When Br4 In1 Na2 Tl1 [P2/m, No. 10] (ε_[100] = -3%, uniaxial) is calculated with HSE06 hybrid DFT, the lowest ω_opt(Γ) (< 0 if imaginary) is 25.85 cm^-1.

We ran HSE06 hybrid DFT on Al3 Co2 Cu1 [Cmmm, No. 65] and found that its theoretical electronic band gap is 0.00 eV.